Simulation summary

*CH3CHCH2 → *CH3CCH2 + *H on t-WSi2(112) (tetragonal phase, Si-terminated); harmonic transition-state theory on optB88-vdW//rev-vdW-DF2 (remark: the same calculation in rev-vdW-DF2 missed its lab check on barriers); log10 of the forward rate constant in s⁻¹ (200 °C): 0.6; log10 of the forward rate constant in s⁻¹ (300 °C): 2.8; log10 of the forward rate constant in s⁻¹ (400 °C): 4.4; log10 of the backward rate constant in s⁻¹ (300 °C, per site at unit coverages): 0.3; log10 of the reaction probability per collision from the gas (300 °C): -4.0
GaSb (F-43m), Al on Ga's site at the coherent twin boundary on (111), a rotation twin, charge 0; r2SCAN; Bader charge of Al (on the site nearest the fault plane): 1.82 e; distance from Al to its nearest atom (on the site nearest the fault plane): 2.669 Å; Bader charge of Al (far from the fault): 1.82 e; distance from Al to its nearest atom (far from the fault): 2.668 Å; relaxation volume (far from the fault): 1.4 Å³
ZrO2/SiO2 gate stack on Si(001), mean line of the regular Si atoms inside the amorphous SiO2 on the channel's upper face in a stack; PBEsol ΔSCF on HSE06 geometries (remark: one small model of the interface; includes this model's interface dipole); core-level Si 2p binding energy (from the valence band maximum of Si, calibrated to one measured line): 103.00 eV
missing O atom near the interface of amorphous SiO2 with amorphous InGaZnO4, atomistic model 2, 5.4 Å into the amorphous SiO2 from interface 1, total charge +1, reaction: Si-H-Si → Si-Si + H on a nearby anion; r2SCAN (remark: one path at one site in one model; the products have a lower arrangement; not checked against measurements); reverse barrier: 1.64 eV; reaction energy (final less initial state): 0.55 eV
amorphous HfO2 film with TiN(001) top and bottom electrodes, model's 16 Hf atoms bonded to seven O in the amorphous HfO2 in a stack; PBEsol on r²SCAN geometries (remark: atoms' shifts narrowly missed their lab check; one small model of the interface; the stack has a lower, rebuilt form; the shift's zero is unsure by a few tenths of an eV; the frozen core made Hf's shifts 21% too large in test molecules); mean initial-state Hf 4f binding-energy shift (relative to the mean line 3 to 5.5 Å from the metal in the amorphous HfO2): 0.25 eV; lowest initial-state Hf 4f binding-energy shift (relative to the mean line 3 to 5.5 Å from the metal in the amorphous HfO2): -0.24 eV; highest initial-state Hf 4f binding-energy shift (relative to the mean line 3 to 5.5 Å from the metal in the amorphous HfO2): 0.63 eV
initially bare Ir(111), after adsorbing 11.8 I per nm², reaction 1/2 I2(g) → I(surface), 0.76 nm² cell; r²SCAN+rVV10 (remark: this method missed its lab check; a rebuilt layer, which a real surface needn't reach); mean reaction energy (from zero up to this coverage): -1.08 eV; mean reaction energy (from 7.9 per nm² up to this coverage): -0.23 eV
Al in place of one Si atom 2.1 Å below the Ru/Si-terminated CsCl-type RuSi(110) surface; rev-vdW-DF2 (remark: this method missed its lab check on pure metals); substitution energy (Al taken from solid Al, Si returned to solid Si): -0.33 eV; segregation energy (from the like site 4.2 Å deep, negative if this site is favored): 0.13 eV
Si, complex formed by an interstitial N atom and an interstitial O atom, charge 0, spin 1/2, about Cs symmetry, nucleus: Si with 1 N at 1.72 Å and 2 Si at 2.29 Å, with the most spin; r²SCAN on HSE06 geometries (remark: this charge is never the stable one); net spin on the atom (in its Voronoi cell): 0.417 electrons
a-Si3N4 with 4.3 NH2/nm² and 4.3 NH/nm², reaction N-H* + MoCl5 → N-MoCl4* + HCl, 1.16 nm² cell; HSE06-D3(BJ)//r²SCAN+rVV10 (remark: r2SCAN+rVV10 missed its lab check on barriers; its edge-sharing tetrahedra may be unusually reactive; one patch of a glass that a learned potential made; the slab has a lower form); transition-state energy (relative to the separated reactants): -1.27 eV
CH2CCHCHCHCHCHCH* on Al-terminated θ-CuAl2(001); rev-vdW-DF2 (remark: this method missed its lab check); formation energy (against CH4(g) and H2(g)): 7.78 eV
gaseous CuCp(CO), name: carbonyl(cyclopentadienyl)copper; B2GP-PLYP-D3(BJ)//ωB97X-D3(BJ) (remark: not checked against measurements); vertical ionization energy: 8.17 eV; adiabatic ionization energy: 8.04 eV
cleavage of hydrogen from surface-bound CH2N, with HCN and H both staying adsorbed, on RuAl(100) terminated by aluminum; r²SCAN+rVV10//rev-vdW-DF2 (remark: the same calculation in rev-vdW-DF2 missed its lab check); activation barrier from the adsorbed reactant: 1.78 eV
pristine Cu(111), Br atom (bonded to 3 Cu of the surface) of reacted BrF3 (split into Br (on Cu) and 3 × F (on Cu)), coverage 1.14 per nm²; r²SCAN ΔSCF on r²SCAN+rVV10 geometries (remark: its lab check passed, but had no case like this; other products may be lower); core-level Br 3d5/2 binding energy (from the Fermi level, calibrated to one measured line): 68.66 eV
(0001) face of ruthenium with 25% of its hcp hollows filled by oxygen in a 2×2 superstructure, C atom (bonded to 3 H and N; one of 8 alike) of intact adsorbed Hf(NMe2)4, coverage 0.99 per nm²; r²SCAN ΔSCF on r²SCAN+rVV10 geometries (remark: its lab check passed, but had no case like this); core-level C 1s binding energy (from the Fermi level, calibrated to one measured line): 284.98 eV
gaseous WCl4(NH2)⁻, triplet, anion of: amidotetrachlorotungsten; ωB97M-V//ωB97X-D3(BJ) (remark: the singlet is spin-contaminated, so the true gap is probably about twice this); electronic energy of the singlet relative to the triplet: 0.34 eV
gaseous Mo(NtBu)2Et2; PBE0-D3(BJ); Mo-N distance (centre to ligand): 1.729 Å; Mo-C distance (centre to ligand): 2.124 Å; intrinsic atomic orbital charge on the central Mo: 1.29 e; Bader charge on the central Mo: 2.07 e